Simulation summary

Crystal	Symmetry	System	Theory	Volume [Å³/atom]
Ag2 Au2 Ba1 Se8 Sn2 Sr1	P2	+1% equibiaxial strain in (001)	PET-MAD-S 1.6 (machine-learned potential)	28.3